Computed values

Formula & Symmetry & Case & Theory & Remark & Result \\
\hline
a-Al₂O₃ (7.2 OH/nm²) & - & reaction O-[C3H9Si]* + AlMe2(OiPr) → O-AlMe(OiPr)* + [C3H9Si]Me (AlMe2(OiPr) = isopropoxodimethylaluminium) at a full inhibitor layer of (dimethylamino)trimethylsilane (bound by SiMe3(NMe2) + H* → SiC3H9* + C2H7N; 2.7 per nm²), less one molecule per cell,, 1.11 nm² supercell & r2SCAN+rVV10 & not checked against measurements; one patch of a glass that a learned potential made; the slab has a lower form & reaction energy with the products still adsorbed, referenced to the separated reactants -1.09 eV; net reaction energy with reactants and products at infinite separation -0.58 eV \\
cubic Cu & Fm3̄m, cubic & unsupported nanowire of diameter 0.45 nm with its axis along [100], made, longitudinal transport at 300 K, 5 atoms per period & RPBE on rescaled r2SCAN geometries & not checked against measurements; very sensitive to the Fermi level & ballistic conductance 1.59 G₀; ballistic conductance normalised to cross-sectional area 0.733 ×10¹⁵ S/m²; ballistic conductance per unit area relative to bulk 0.697; σ/σ_bulk (same constant τ) 0.381 \\
amorphous InZnO_x (In/Zn = 1/3) & - & O atom (bonded to 3 In and 1 Zn; 2.93 Å from the defect) at an O vacancy holding one H (charge +1; as H on metal; the missing O was bonded to 2 In and 2 Zn; nearest metals In at 2.1 Å, Zn at 2.2 Å, In at 2.5 Å, Zn at 2.7 Å and Zn at 2.7 Å) & r2SCAN meta-GGA & not checked against measurements; a learned potential made the glass; without the cell's charged background, about 0.2 eV higher per unit of positive charge; with the core hole its sign may differ & initial-state ΔBE(O 1s) vs. the O mean in the defect-free film -0.11 eV; initial-state O 1s core-level binding energy shift relative to the same atom in the defect-free structure 0.04 eV \\
Mo(110) (clean surface) & - & triethylaluminium adsorbed on a full inhibitor layer of (dimethylamino)trimethylsilane (bound by SiMe3(NMe2) → SiC5H14N* + ½ H2; 2.0 per nm²), less one molecule per cell,, 1.54 nm² supercell & transition-state theory on r2SCAN+rVV10 & not checked against measurements; with estimated vibrations & Arrhenius activation energy of molecular desorption at 250 °C 2.61 eV; log10 of the pre-exponential for desorption of the adsorbed molecule without reaction, in s⁻¹, at 250 °C 19.9; log10(k_des/s⁻¹) for molecular desorption at 150 °C -11.3; log10(k_des/s⁻¹) for molecular desorption at 250 °C -5.3; log10(k_des/s⁻¹) for molecular desorption at 350 °C -1.3 \\
gas-phase reaction SiF3(NEtMe) → SiF3 + NEtMe & - & - & a collision-limit estimate on PBE0-D3(BJ) & not checked against measurements & log10 of an upper bound on the high-pressure rate constant in s⁻¹ at 200 °C -26.6; log10 of an upper bound on the high-pressure rate constant in s⁻¹ at 300 °C -18.6; log10 of an upper bound on the high-pressure rate constant in s⁻¹ at 400 °C -12.9 \\
a-InGaZnO₄ & - & O atom (bonded to 2 In, 1 Ga and 1 Zn; 3.96 Å from the defect) at interstitial H (charge -1; as H on metal; nearest metals In at 1.9 Å, In at 1.9 Å, Ga at 2.8 Å, Ga at 2.8 Å and Zn at 3.2 Å) & r2SCAN meta-GGA & not checked against measurements; a learned potential made the glass; usually not the lowest form at this charge; includes a lasting rearrangement of the glass; without the cell's charged background, about 0.2 eV higher per unit of positive charge; with the core hole its sign may differ & initial-state ΔBE(O 1s) vs. the O mean in the defect-free film 0.02 eV; initial-state O 1s core-level binding energy shift relative to the same atom in the defect-free structure -0.19 eV \\
Ga(CH₃)₃ + Si₂H₆ → Ga(SiH₃)(CH₃)₂ + SiH₃CH₃ (silylation, gas phase) & - & - & PW6B95-D3(BJ)//ωB97X-D3(BJ) & not checked against measurements & enthalpic barrier at 298 K from infinitely separated reactants along the singlet reaction path 125.8 kJ/mol \\
aqueous [YF5(H2O)]²⁻ & - & octahedral, singlet & ωB97M-V/SMD//B3LYP-D4 with no outer waters & - & E_HOMO -11.167 eV; E_LUMO (possibly a diffuse state) 0.772 eV; solvation free energy (continuum model) -904.3 kJ/mol; dipole moment (origin at the center of mass) 8.81 D \\